Calculated properties

- platinum molybdenum selenide PtMoSe4 (space group P2/m, #10), at 1 GPa: optB88-vdW volume 21.9 Å³/atom
- GaSb (space group F-43m), on the lattice of GaBi: PBE+D3 theoretical band gap 0.00 eV; vs experiment: unstrained GaSb (F-43m): band gap = 0.67 eV (298 K)
- willemite-II Si3N4 (space group I-43d), +2% biaxial strain in the (001) plane: PBEsol density 3.399 g/cm³, mean distance to the nearest neighbour 1.757 Å, shortest distance from N to its first shell of neighbours 1.756 Å, longest distance from N to its first shell of neighbours 1.763 Å, strain normal to the (001) plane -2.124 %; vs experiment: unstrained Si3N4 (phase not stated): density = 3.25 g/cm³ (ceramic)
- SiSbAsO7 (space group P63, #173), at 10 GPa: PBE change in volume -12.21 %
- MnFe2Ni3 (space group Pmma), -1.5% uniaxial strain along [001]: PBE lattice constant a 5.115 Å, lattice constant b 2.571 Å, lattice constant c 10.56 Å, density 8.195 g/cm³, mean distance to the nearest neighbour 2.521 Å, shortest distance from Mn to its first shell of neighbours 2.535 Å
- NaLiSbNbS6 (space group R3, #146), +1.5% uniaxial strain along [0001]: PET-OMAD-S (machine-learned potential) energy relative to the unstrained cell 0.459 meV/atom, uniaxial stress, positive in tension 0.377 GPa
- Hf2Ti2C3N (space group R-3m, #166), -1% biaxial strain in the (0001) plane: PET-OMat-S (machine-learned potential) volume 11.1 Å³/atom
- Nb-W-Re compound NbW2Re (space group P4mm, #99): WC theoretical band gap 0.00 eV
- Pd2GeSi (space group Pmc21, #26): PET-OMAD-S (machine-learned potential) formation energy -0.56 eV/atom
- In2GaAlN4 (space group Cm), +0.75% uniaxial strain along [100]: PET-OMat-S (machine-learned potential) energy relative to the unstrained cell 0.626 meV/atom, uniaxial stress, positive in tension 1.975 GPa
- rock-salt tin monoarsenide: r²SCAN+rVV10 (remark: doubtful: it includes the strain energy of another functional's geometry) formation energy -0.10 eV/atom
- ZrHf2S4Se2 (space group P3m1), -1% biaxial strain in the (0001) plane: PBE+D3(BJ) energy relative to the unstrained cell 2.440 meV/atom, mean in-plane stress, positive in tension -1.634 GPa